Computed values

Compound & Space group & System & Functional & Result & observed \\
\hline
BCN & Imm2 & - & DFT-r2SCAN & density 3.50 g/cm³; energy above competing phases 151 meV/atom & BCN (hexagonal): density = 2.237 g/cm³ (powder, X-ray density, sample 2 of 3, X-ray diffraction) \\
ScSbSe$_2$ & R$\bar{3}$m & - & r2SCAN+rVV10 & density 5.11 g/cm³; energy above competing phases 174 meV/atom; cohesive energy 4.22 eV/atom; states at Fermi level 0.18 per eV per atom & - \\
Lu2Fe9Ga & P-6m2 & (11-20) surface & DFT-r2SCAN & surface energy 1.95 J/m2 & - \\
CuPd$_2$F$_6$ & P$\bar{1}$ & - & DFT-r2SCAN & formation energy -1.53 eV/atom & - \\
LiSm$_2$YTe$_5$ & Fddd & - & DFT-r2SCAN & formation energy -1.62 eV/atom & - \\
NbSb & P6$_3$/mmc & - & the learned potential PET-MAD, at its own relaxed structure and not DFT's & volume in a learned potential, at its own relaxed structure 23.12 Å³ per atom; formation energy in a learned potential, at its own relaxed structures -0.072 eV per atom; energy above rivals in a learned potential, at its own relaxed structures 266 meV per atom & - \\
Gd$_2$NbO$_5$ & Pnma & - & DFT-r2SCAN & density 6.98 g/cm³; energy above competing phases 92 meV/atom; cohesive energy 6.94 eV/atom & - \\
Mg$_2$SeBr$_2$ & R$\bar{3}$m & - & derived from diffusion Monte Carlo on cohesion (with LDA's fixed nodes) and from the RPA on formation and cohesion (on r2SCAN's orbitals) & shortfall of the RPA's cohesive energy 0.20 eV per atom & - \\